Calculated properties

## P2RaSn2 (space group No. 62)
r2SCAN results
volume: 29 Å3/atom

## LuMg2SbO6 (space group R3)
r2SCAN results
volume: 11 Å3/atom